Simulation summary

[DFT-r2SCAN] CsRbCdHgSb2 in P3m1, trigonal, Ga-on-Hg substitution, 1 out of 4: substitution energy = 0.55 eV
[DFT-PBEsol] Ca3Ni2Ga3 in P21/m, Sc substituting for Ca (9-fold site), 1 in 12: substitution energy = -0.25 eV
[DFT-HSE06] Hf2IrNi3Si4 in P-4m2, tetragonal, Zr-on-Hf substitution, 1 out of 8: substitution energy = -0.36 eV
[DFT-HSE06] CaRhZn in C2/m, monoclinic, Cd-on-Zn substitution, 1 out of 12: substitution energy = 0.36 eV
[DFT-r2SCAN] TiNb2 in I4/mmm, tetragonal, Hf-on-Ti substitution, 1 out of 9: substitution energy = 0.08 eV
[DFT (LDA)] Zr2TiNi4Sb4 in I-42m, tetragonal, Bi-on-Sb substitution (site 1 of 2), 1 out of 12 (remark: doubtful: it includes the strain energy of another functional's geometry): substitution energy = 0.72 eV
[DFT-r2SCAN] K2MgC2O6 in R-3m, rhombohedral, Ag-on-Mg substitution, 1 out of 4: substitution energy = 7.11 eV
[SevenNet-l3i5 (machine-learned potential)] A15 Nb3Pt in Pm-3n, cubic, Gd-on-Nb substitution, 1 out of 24: substitution energy = 0.88 eV
[SevenNet-l3i5 (machine-learned potential)] Zr3MoRh2 in P-3m1, Pd substituting for Rh (site 1 of 3), 1 in 12: substitution energy = 0.32 eV
[DFT-PBEsol] Ti3FeAl3Si2 in P31m, As substituting for Si, 1 in 6: substitution energy = 0.04 eV
[r2SCAN+SOC] RhPt3Al4 in R3, rhombohedral, Zn-on-Pt substitution, 1 out of 12 (remark: doubtful: it includes the strain energy of another functional's geometry): substitution energy = 1.19 eV
[DFT-PBEsol] Ba3W2O9 in R-3c, Se substituting for W, 1 in 4: substitution energy = 6.38 eV
[DFT-PBEsol] CuHf2Bi3 in P-4m2, tetragonal, Zn-on-Cu substitution, 1 out of 4: substitution energy = -0.40 eV
[PET-OMat-S (machine-learned potential)] PbCd3Se3Te in Pmm2, orthorhombic, I-on-Te substitution, 1 out of 4: substitution energy = -0.01 eV
[AM05] B8N3P4As in Pmm2, orthorhombic, Ge-on-B substitution (site 1 of 6), 1 out of 32 (remark: doubtful: it includes the strain energy of another functional's geometry): substitution energy = 2.62 eV
[WC] zinc-blende InSb in F-43m, Ge substituting for In, 1 in 16 (remark: doubtful: it includes the strain energy of another functional's geometry): substitution energy = 0.73 eV
[DFT-PBEsol] Ta2VN3 in P-6m2, hexagonal, C-on-N substitution (next to 6 Ta), 1 out of 12: substitution energy = 2.10 eV
[DFT-PBEsol] TiPd2Au4 in C2/m, monoclinic, Sc-on-Ti substitution, 1 out of 4: substitution energy = -0.89 eV
[DFT-PBEsol] TiVO3 in P1, Pt substituting for Ti (site 3 of 4), 1 in 8 (remark: not the ground state; doubtful: two programs disagree under PBEsol): substitution energy = 6.83 eV
[DFT-HSE06] LiCd2GaSe4 in I-4, tetragonal, Pb-on-Li substitution, 1 out of 4: substitution energy = 3.60 eV
[optB86b-vdW] Li7AuN2 in Cmmm, Si substituting for N, 1 in 12 (remark: doubtful: it includes the strain energy of another functional's geometry): substitution energy = 2.38 eV
[DFT-r2SCAN] Ge4Si3 in Imm2, orthorhombic, In-on-Si substitution (site 6 of 6), 1 out of 12: substitution energy = 0.77 eV
[DFT-r2SCAN] ScSbSeTe2, As-on-Se substitution in a sheet, 1 out of 4: substitution energy = 1.91 eV
[vdW-DF2] Yb2CdS4 in I41/amd, Bi substituting for Cd, 1 in 4: substitution energy = 1.94 eV
[MS-PBEl] HfSi2 in C2/c, monoclinic, Ag-on-Hf substitution, 1 out of 10 (remark: doubtful: it includes the strain energy of another functional's geometry): substitution energy = 3.84 eV
[SCAN+rVV10] ordered Ge0.125Si0.875 in R-3m, rhombohedral, N-on-Ge substitution, biaxial ε_∥ = +0.8% in (0001) ({111} in cubic indices), 1/4 substitution (remark: doubtful: it includes the strain energy of another functional's geometry): substitution energy = 1.25 eV
[GAM] InAl3As2Sb2 in P3m1, trigonal, Sn-on-As substitution (next to 4 Al), 1 out of 8: substitution energy = 1.29 eV
[vdW-DF-cx] Sc2IrO6 in P42/mnm, tetragonal, Sr-on-Sc substitution, 1 out of 8 (remark: doubtful: it includes the strain energy of another functional's geometry): substitution energy = 4.04 eV
[r2SCAN+rVV10] CrNbCN in P4/mmm, P substituting for N, 1 in 8: substitution energy = 2.68 eV
[r2SCAN+SOC] TaNbCAs in P-3m1, trigonal, Sn-on-As substitution, 1 out of 8: substitution energy = 1.86 eV
[DFT-PBEsol] BaPdAg2Ga4 in R-3m, rhombohedral, Ni-on-Pd substitution, 1 out of 4: substitution energy = 0.68 eV
[DFT-HSE06] PdZn8 in I4/mmm, tetragonal, Ag-on-Zn substitution (next to 2 Pd and 10 Zn), 1 out of 24 (remark: doubtful: it includes the strain energy of another functional's geometry): substitution energy = -0.22 eV